Computed values

optB88-vdW//PBE0-D3(BJ) run on the gas-phase reaction ZnBr2 → ZnBr + Br finished: Δ_rH(298 K) = 351.7 kJ mol⁻¹
CCSD(T)//PBE0-D3(BJ) run on gas-phase reaction Ga(OEt) → Ga(OH) + C2H4 (remark: not checked against measurements) finished: ΔH_rxn at 298 K = 46.7 kJ mol⁻¹
r2SCAN-D4//ωB97X-D3(BJ) run on gas-phase ligand exchange NiCp2 + AlCl3 → NiCpCl + AlCpCl2 (remark: not checked against measurements) finished: Δ_rH(298 K) = 66.0 kJ mol⁻¹
ωB97M(2)//PBE0-D3(BJ) run on gas-phase reaction CoCp(CO)2 + H2 → CoH(CO)2 + CpH (remark: not checked against measurements; far from the other functionals; a ground state's spin is unsure) finished: ΔH_rxn at 298 K = 407.8 kJ mol⁻¹